First-principles data

| crystal | symmetry | system | method | remark | result | measured |
|---|---|---|---|---|---|---|
| CaTiO2S | P4/mmm, No. 123 | - | DFT-PBEsol | - | direction-averaged hole mass m_h (harmonic mean) 1.426 mₑ | - |
| ordered In0.75Ga0.25N | Cm, No. 8 | - | DFT-PBE | - | average of the 4 shortest interatomic distances from the N site 2.135 Å | - |
| hafnium niobium titanium silicide (HfNbTi2Si4) | Pmmm, No. 47 | under 7.5 GPa | DFT-r2SCAN | - | a-axis lattice constant 3.595 Å; lattice constant b 4.366 Å; c-axis length 7.525 Å; D_calc 6.741 g/cc; average distance from each atom to its closest neighbor 2.575 Å; shortest Si nearest-neighbour distance 2.541 Å | - |
| zinc-blende ZnS | F-43m | +1.5% uniaxial strain along [111] | DFT-PBEsol | - | a-axis lattice constant 5.373 Å; D_calc 4.173 g/cc; average distance from each atom to its closest neighbor 2.324 Å; shortest Zn nearest-neighbour distance 2.324 Å; distance from Zn to its farthest first-shell neighbor 2.335 Å; mean transverse strain ε_trans -0.356 % | unstrained ZnS (cubic, F-43m): a = 5.41 Å (300 K); unstrained ZnS (sphalerite, F-43m): density = 4.088 g/cm³ (at STP) |
| rock-salt HfN | Fm-3m, No. 225 | under 4 GPa | CHGNet 0.3.0 (machine-learned potential) | without LO-TO splitting | ω_max(Γ) 261 cm-1 | - |
| strontium zirconium titanium oxide (Sr2ZrTiO6) | I4/m, No. 87 | biaxial ε_∥ = +3%, (110) plane | DFT-PBE | - | mean atomic volume 14 Å³ per atom | - |
| InGaAsSb | R3m | - | DFT-PBEsol | - | stiffness matrix element C44 24.70 GPa; ν_H 0.274; empirical Vickers hardness estimate 4.302 GPa; polycrystalline longitudinal elastic wave velocity v_l 4.049 km s⁻¹; transverse acoustic velocity v_T in polycrystalline form 2.259 km s⁻¹; elastic Debye temperature θ_D 245.6 K | - |
| TiGeO4 | Cmmm, No. 65 | - | DFT-HSE06 | - | calculated band gap E_g 2.9 eV | - |
| ordered ZnS0.5Se0.5 | P3m1, No. 156 | - | PET-OMat-S (machine-learned potential) | - | mean atomic volume 22 Å³ per atom | - |
| 2H-WTe2 | - | - | LDA (VWN) | - | calculated band gap E_g 0.8 eV | WTe2 (1T', 6-layer polytype): band gap = 0.06 eV (quantum spin Hall monolayer on bilayer graphene/6H-SiC, ARPES) |
| lutetium indium aluminum oxide (LuIn2AlO6) | R3, No. 146 | - | DFT-PBEsol | doubtful | calculated band gap E_g 2.4 eV | - |
| Mg2MoN2F | P-6m2, No. 187 | - | DFT (LDA) | - | mean atomic volume 11 Å³ per atom | - |